Calculations on free-standing monolayer 2H-MoTe₂ with O replacing Te next to a vacancy of Te in the opposite Te plane with rev-vdW-DF2 yield a favoured charge state q for EF in the middle of the gap of 0.00 e.
Calculations on the gas-phase reaction InH2(vinyl) → InH2 + vinyl with CCSD(T)//PBE0-D3(BJ) (remark: not checked against measurements) yield a bond dissociation enthalpy, ΔH_298 of 304.8 kJ mol⁻¹.
Calculations on an In atom (bonded to 6 O; 3.54 Å from the defect) at interstitial H (charge -1; as H on metal; nearest metals In at 1.9 Å, In at 2.0 Å, Ga at 3.2 Å, Ga at 3.3 Å and In at 3.3 Å) in amorphous In-Ga-Zn-O (In:Ga:Zn = 2:1:1) with DFT-r2SCAN (remark: such values missed their lab check, which had only other elements; a learned potential made the glass; usually not the lowest form at this charge) yield a ¹¹⁵In NMR quadrupolar coupling parameter C_Q of 117 MHz and an asymmetry parameter η of the electric field gradient tensor of 0.12.
Calculations on an In atom (bonded to 4 O and 1 H; to 5 O without the defect; 1.90 Å from the defect) at an O vacancy holding one H (charge +1; as H on metal; the missing O was bonded to 1 In, 1 Ga and 1 Zn; nearest metals In at 2.1 Å, Zn at 2.4 Å, Ga at 3.3 Å, In at 3.5 Å and Zn at 3.7 Å) in reduced-density amorphous InGaZnO₄ (ρ = 5.24 g cm⁻³) with LAK on r2SCAN geometries (remark: such values missed their lab check, which had only other elements; a learned potential made the glass; includes a lasting rearrangement of the glass; the sign means little, as η is near 1) yield a ¹¹⁵In NMR quadrupolar coupling parameter C_Q of -200 MHz.